Computed values

[PET-OMat-S (machine-learned potential)] WPt5 (space group Cmmm), (100) surface, t_film = 5.8 Å: γ_surf = 2.2 J m-2
[DFT (r2SCAN)] DyOF (space group R-3m), (0001) surface, 6.3 Å film: γ_surf = 1.1 J m-2
[DFT (LDA)] PdTe5 (space group P2/m), (100) surface, t_film = 20.3 Å (remark: doubtful: it includes the strain energy of another functional's geometry): γ_surf = 0.4 J m-2
[DFT (PBEsol)] NiAuTe4 (space group P2/m), neutral tellurium vacancy (V_Te) (4-fold site), 24-atom cell, chemical potentials of the pure elements: defect formation energy = 1.0 eV